Q: What does ωB97M-V//PBE0-D3(BJ) give for the gas-phase reaction Mg(acac)2(NMe3) → Mg(acac)2 + NMe3 (acac: acetylacetonato) (remark: not checked against measurements)?
A: The bond dissociation enthalpy at 298 K is 67.5 kJ/mol, the Gibbs energy of reaction at 298 K and 1 bar is 21 kJ/mol, the Gibbs energy of reaction at 500 K and 1 bar is -13 kJ/mol and the Gibbs energy of reaction at 700 K and 1 bar is -46 kJ/mol.

Q: What does PBE0-D3(BJ) give for the gas-phase reaction SnH3(OtBu) → SnH2(OtBu) + H?
A: The bond dissociation enthalpy at 298 K is 295.9 kJ/mol and the reaction entropy at 298 K and 1 bar is 118 J/(mol K).